Calculated properties

- B2 NiAl (Pm-3m), Al on Ni's site: DFT-PBEsol (remark: not checked against measurements) Ω$_{rel}$ 6.8 Å3, strain derivative of the formation energy under tensile biaxial strain in the (001) plane -51 meV/%, ∂E$_{form}$/∂ε for [100] uniaxial loading with free lateral relaxation, tensile strain positive -16 meV/%
- wurtzite AlN with Sr on 12.5% of the cation sites and Ge on 12.5% of the cation sites, stress-free, one quasi-random Al36Sr6Ge6N48 cell: DFT-PBEsol static dielectric constant perpendicular to c at fixed strain 10.08, ε$_{∥}$(0) for E ∥ c at fixed strain 11.26
- α-quartz SiO$_{2}$ (P3$_{2}$21, trigonal), $\mathrm{F_{O}}$-$\mathrm{Ge_{Si}}$ pair, charge 0, spin 1/2, about C1 symmetry, nucleus: O with 2 Si at 1.61 to 1.62 Å, 2.8 Å from the atom with the most spin: r2SCAN on HSE06 geometries (remark: in a test radical the isotropic part was over 25% off the all-electron value) ¹⁷O Fermi contact term -67.2 MHz, anisotropic ¹⁷O hyperfine coupling constant b (A∥ = a + 2b) -9.18 MHz
- free-standing (010) slab of monoclinic (P21/c) Hf$_{0.5}$Zr$_{0.5}$O$_{2}$ with 6 cation layers, Hf and Zr in alternate planes, with 1 H2O taken up on each face per 27 Å² cell: one-shot HSE06 on r2SCAN+rVV10 orbitals and geometries (remark: not checked against measurements; sensitive to the arrangement of H; the k-mesh can miss a band edge) surface ionization potential on the side where the vacuum level lies higher 7.87 eV, ionization energy (IE) on the side with the lower vacuum energy 7.64 eV, electron affinity (E$_{vac}$ − E$_{C}$), higher-E$_{vac}$ face 2.22 eV, E$_{EA}$ on the low-vacuum-level side of the slab 1.99 eV, calculated energy gap (counting any surface states) 5.65 eV
- otherwise H-terminated Ge(001)-2×1 with +1.5% in-plane strain, reaction Cl* + H* → HCl(g) (recombinative desorption) at the two atoms of one dimer (Ge-Cl and Ge-H), 2.64 nm² cell: HSE06-D3(BJ)//r2SCAN+rVV10 (remark: r2SCAN+rVV10 missed its lab check on barriers; no saddle was found) activation energy 2.08 eV
- Lu3Cu4Si4 (Immm), r2SCAN structure, axes a < b < c: LAK G/A (ballistic) across (111) 0.313 ×10¹⁵ S/m²
- P at the Σ9 symmetric tilt boundary with GB plane (114) and tilt axis [1-10] in bcc Mo, substituting for Mo 1.3 Å from the boundary plane, one solute atom per 0.84 nm²: DFT-r2SCAN (remark: this method missed its lab check) solute segregation energy, referenced to a substitutional site in bulk Mo (negative values favour segregation) -1.27 eV
- gaseous ZnEt(NHMe)⁺, doublet, cation of: ethyl(methylamido)zinc: ωB97X-D3(BJ) ZPVE 3.198 eV
- In-Ga-O in the amorphous phase (In:Ga at. ratio 3:1), 54 In atoms, defect-free, quenched sample 4: r2SCAN with semicore states (remark: such values missed their lab check, which had only other elements; a learned potential made the glass) mean absolute ¹¹⁵In quadrupolar coupling constant C_Q over all sites 210 MHz, magnitude of the ¹¹⁵In quadrupole coupling constant C_Q averaged over the 20 atoms with 5 O nearest neighbors 255 MHz, magnitude of the ¹¹⁵In quadrupole coupling constant C_Q averaged over the 33 atoms with 6 O nearest neighbors 180 MHz
- free-standing HfO$_{2}$ slab (parent phase: polar orthorhombic Pca21, orientation: (101), cation layers: 8), polar axis c, with 3 HCl taken up on each face per 36 Å² cell, faces named by its polarization as cut: r2SCAN+rVV10 (remark: not checked against measurements; the film left that phase as it relaxed, and what it became depends on the search) mean bond length of Cl bound to 1 cation (at the polarization's positive face) 2.48 Å, mean Bader charge of Cl bound to 1 cation (at the polarization's positive face) -0.65 e, average bond length of 2-fold coordinated Cl at the positive polar surface 2.59 angstrom, mean Bader charge of 2-coordinate chlorine at the positively polarised face -0.68 e, average bond length of 3-fold coordinated O at the positive polar surface 2.09 angstrom, mean Bader charge of 3-coordinate oxygen at the positively polarised face -1.30 e
- Rh(C$_{2}$H$_{5}$)(CO)$_{2}$* fragmentation step giving Rh(CO)$_{2}$* + C$_{2}$H$_{5}$* on a RhAl(110) slab with an Al/Rh mixed termination: RPBE//rev-vdW-DF2 (remark: this method puts whole depositions too far uphill) energy change of the surface reaction, each species adsorbed on its own -0.21 eV
- Rh$_{2}$Si (Pnma, orthorhombic), off-center C_Rh, the 4c Rh site whose nearest neighbor is Si at 2.39 Å: LAK + defect scattering theory (remark: not checked against measurements; a host atom left its site as it relaxed) average residual resistivity per at.% over crystal directions, dilute limit 90.8 μΩ cm per at.%
- amorphous TiO$_{2}$ surface with an OH density of 4.1 nm⁻², reaction [C2H5O]* + Ru(EtCp)2 → EtCp* + [C2H5O]Ru(EtCp) (Ru(EtCp)2 = bis(ethylcyclopentadienyl)ruthenium) at a full inhibitor layer of ethanol (bound by EtOH + OH* → C2H5O* + H2O; 4.1 per nm²), 1.46 nm² cell: HSE06-D3(BJ)//r2SCAN+rVV10 (remark: not checked against measurements; one patch of a glass that a learned potential made) net reaction energy with reactants and products at infinite separation 2.63 eV
- wurtzite AlN (P6$_{3}$mc, hexagonal), $\mathrm{Ge_{N}}$ center, net spin 1 μB at charge +4 and 2 μB at charge +3: HISS + one-dimensional multiphonon theory with HSE06 coupling (remark: one charge is never the lowest (negative U); an unsure charge correction; from an extrapolated curve; the repulsion is overstated; depends on where the coupling is taken; such values missed their lab check badly, and real capture can be far faster) direct multiphonon-emission cross section for valence-band hole capture at 300 K, q = +3 4e-22 cm²
- one Si atom on free-standing graphene with a single C vacancy: r2SCAN+rVV10 (remark: r2SCAN+rVV10 missed the one such barrier measured) energy at the translocation transition state referenced to the gas-phase atom -7.95 eV
- reactant complex of the gas-phase oxidative addition WCp2 + SiH2Cl2 → WH(SiHCl2)Cp2, triplet: PBE0-D3(BJ)//ωB97X-D3(BJ) (remark: not checked against measurements; strong spin-orbit coupling is left out) H − H(separated reactants) at 298 K -15.0 kJ mol⁻¹
- Si(001)-(2×1):H at an in-plane strain of +1.5%, reaction Sn (second layer) + Si (top layer) → Sn (top layer) + Si (second layer) (direct exchange between the top two layers; the two bonded atoms swap places directly, with no adatom or vacancy to help), 2.44 nm² cell: rev-vdW-DF2//r2SCAN+rVV10 (remark: not checked against measurements) reaction energy (ΔE$_{rxn}$) 0.08 eV
- ZnF2(110), reaction Zn* + F* + HI(g) → ZnI* + HF(g) at a top Zn atom (originally bonded to 5 F), 1.65 nm² cell: ωB97M-V//r2SCAN+rVV10 (remark: not checked against measurements) ΔE$_{rxn}$ for the ligand-uptake step -0.49 eV
- gas-phase dissociative ionization e⁻ + CuMe → Cu + CH3⁺ + 2 e⁻: B2GP-PLYP-D3(BJ)//ωB97X-D3(BJ) (remark: not checked against measurements) thermochemical reaction threshold ΔE(0 K) 12.16 eV
- reaction cyclo[CH(SiH3)CHCHCHCH]* → (Cp)* + SiH3* on Sc/Si-terminated ScSi(010) (axes c < a < b): harmonic transition-state theory on optB88-vdW//rev-vdW-DF2 (remark: the same calculation in rev-vdW-DF2 missed its lab check on barriers; the program warned about an electronic state) log10 k$_{fwd}$ (s⁻¹) at 200 °C 9.0, log10 k$_{fwd}$ (s⁻¹) at 300 °C 9.7, log10 k$_{fwd}$ (s⁻¹) at 400 °C 10.3
- amorphous 2:1:1 indium-gallium-zinc oxide, O atom (bonded to 3 In and 1 Zn at 2.03 to 2.27 Å), defect-free, quenched sample 6: DFT-r2SCAN (remark: such values missed their lab check; a learned potential made the glass) ¹⁷O QCC (C_Q) -3.41 MHz, asymmetry η$_{Q}$ of the quadrupole coupling tensor 0.51
- Al$_{7}$BN$_{8}$ (Cm, monoclinic), $\mathrm{Zn_{i}}$ center, an ordered alloy: DD-RSH-CAM (remark: a lower state may be missing; a further charge may be stable; this method missed its lab check) most positive stable charge state 2 e, lowest stable charge state 0.00 e
- dissociation of adsorbed Al(CH$_{3}$)$_{3}$F into adsorbed Al(CH$_{3}$)$_{3}$ and F on Rh(111): rev-vdW-DF2 (remark: this method missed its lab check; a bond is so stretched that an adsorbate may be little more than its pieces; a pose with a barely broken bond is lower; only an estimate, as no saddle converged) activation energy (E$_{a}$) relative to the adsorbed reactant state 0.25 eV
- hydroxylated wurtzite ZnO(0001), with 5.6 bridging OH per nm², after replacing 0.9 OH per nm² by Br, reaction OH(surface) + HBr(g) → Br(surface) + H2O(g), 1.08 nm² cell: rev-vdW-DF2//r2SCAN+rVV10 (remark: not checked against measurements; a rebuilt layer, which a real surface needn't reach; the polar slab has an unscreened field) average reaction energy from zero to this coverage -1.36 eV
- tetragonal PbTiO$_{3}$, $\mathrm{Mo_{i}}$ center: DFT-r2SCAN net atomic charge of Mo from Bader analysis, defect charge state +6 2.61 e, net atomic charge of Mo from Bader analysis, defect charge state +5 2.34 e, net atomic charge of Mo from Bader analysis, defect charge state +4 2.08 e, net atomic charge of Mo from Bader analysis, defect charge state +2 1.47 e
- amorphous Al$_{2}$O$_{3}$ surface with an OH density of 7.2 nm⁻², reaction O-H* + Ru(EtCp)(dmpd) → O-Ru(dmpd)* + EtCpH (Ru(EtCp)(dmpd) = (2,4-dimethylpentadienyl)(ethylcyclopentadienyl)ruthenium), 1.11 nm² cell: HSE06-D3(BJ)//r2SCAN+rVV10 (remark: not checked against measurements; one patch of a glass that a learned potential made; the slab has a lower form) energy of the adsorbed products relative to the separated reactants 0.39 eV, net reaction energy with reactants and products at infinite separation 1.56 eV, by-product desorption energy 1.17 eV
- wurtzite GaN, $\mathrm{Fe_{Ga}}$-$\mathrm{N_{i}}$ pair, charge -1, Cs symmetry, local vibrational mode: the highest of 3, mainly a stretch of N-N: DFT-r2SCAN harmonic frequency ω 1141 cm-1, harmonic wavenumber after ¹⁴N → ¹⁵N isotopic substitution at the defect N atom 1123 cm-1, harmonic LVM frequency (¹⁵N instead of ¹⁴N on one atom 1.40 Å away from the defect nitrogen) 1123 cm-1
- near-interfacial V_O in an amorphous Al$_{2}$O$_{3}$/SiO$_{2}$ bilayer, both layers amorphous, 2.1 Å into the amorphous Al2O3 from interface 1, at a site bonded to 3 Al: DFT-HSE06 (remark: one site in one model) M$_{tot}$ (spin) for charge state +1 1 μB, minimum Al–Al distance across the vacancy (q = +1) 3.16 angstrom, Hirshfeld spin moment of the Al atom carrying the most spin, charge state +1 0.38 μB
- surface dissociation step Al(CH$_{3}$)BrCl* + * → Al(CH$_{3}$)Br* + Cl* on Al/Sc-terminated Al$_{3}$Sc(111): optB88-vdW//rev-vdW-DF2 (remark: the same calculation in rev-vdW-DF2 missed its lab check) activation energy (E$_{a}$) relative to the adsorbed reactant state 0.16 eV, transition-state energy referenced to the vapor-phase reactant -1.73 eV
- ZrO2 (P42/nmc), Rh on Zr's site: DFT-r2SCAN (remark: the spin is unsure) number of singly occupied orbitals in the +4 charge state 3, number of singly occupied orbitals in the +3 charge state 2, number of singly occupied orbitals in the +2 charge state 1, number of singly occupied orbitals in the +1 charge state 2, number of singly occupied orbitals in the 0 charge state 1, number of singly occupied orbitals in the -1 charge state 0.0
- low-density amorphous InGaZnO$_{4}$ (5.53 g/cm³), Zn atom (bonded to 4 O; 2.49 Å from the defect) at an O vacancy holding two H (charge +2; as one H on metal and a hydroxyl; the missing O was bonded to 1 Ga and 2 Zn; nearest metals Ga at 2.1 Å, Zn at 2.2 Å, Zn at 2.5 Å, Zn at 3.3 Å and Ga at 3.9 Å): LAK on r2SCAN geometries (remark: such values missed their lab check; a learned potential made the glass) ⁶⁷Zn quadrupole coupling constant (C_Q) -25.8 MHz
- Ru in place of one Si atom 1.9 Å below the Si-terminated NbSi2(10-12) surface: rev-vdW-DF2 height h of Ru above the top atoms of the bare surface -1.81 angstrom, shift of Ru from its lattice site 0.10 angstrom, nearest-neighbor Ru–Si distance 2.51 angstrom, nearest-neighbor Ru–Nb distance 2.57 angstrom, Bader charge on Ru -0.78 e, maximum host-atom displacement 0.17 angstrom